We ran ωB97X-D3(BJ) on the gas-phase protolysis ScCp2Cl + N2H4 → Sc(NH2NH)Cp2 + HCl and found that its new Sc–N bond length in the first product is 2.07 Å, its Mayer bond order of the first product's new scandium–nitrogen bond is 1.40, its Hirshfeld charge of Sc in the first product is 0.41 e, its new H–Cl bond length in the second product is 1.28 Å and its Mayer bond order of the new H-Cl bond in the second product is 0.99. We ran B3LYP-D4/C-PCM on the first transition state (TS1) along the pathway by which HCl breaks the Sc–N bond of ScCl$_{2}$(H$_{2}$O)-NHSc(OH)$_{2}$(H$_{2}$O) (a cluster representing ScN) in water (3 further explicit waters, etchant at 1 mol/L, its parts already together, a path on which the metal first binds the new group; at this point: Sc-Cl forms) and found that its Sc–N(leaving group) distance is 2.180 Å, its abs(ν$_{imag}$) is 60 cm⁻¹, its r(Sc–Cl, forming) is 3.760 Å and its attack angle relative to the bond to the leaving group is 71 °. We ran B3LYP-D4/C-PCM on the second transition state in the aqueous cleavage of the Sc-N bond of Sc(OH)F(H2O)-NHSc(OH)2(H2O) (a cluster model of ScN) by HF with H3O⁺ (3 further explicit waters, etchant at 1 mol/L, its parts already together, a path on which the metal first binds the new group; at this point: Sc-N breaks and H transfer) and found that its Sc–N(leaving group) distance is 2.682 Å and its abs(ν$_{imag}$) is 953 cm⁻¹. We ran ωB97X-D3(BJ) on the reactant complex of the gas-phase ligand exchange Sc(Me-amd)Cp2 + BH3 → ScHCp2 + BH2N(C(CH3)(NCH3))(CH3) (singlet; Me-amd: N,N'-dimethylacetamidinate) and found that its Sc–N distance (bond broken in the reaction) is 2.22 Å, its Sc–N Mayer BO (bond cleaved in the reaction) is 0.91, its B–H distance (bond broken in the reaction) is 1.21 Å, its B–H Mayer BO (bond cleaved in the reaction) is 0.96, its Sc–H distance (bond formed in the reaction) is 3.45 Å and its Sc-H Mayer bond order (bond formed by the reaction) is 0.00.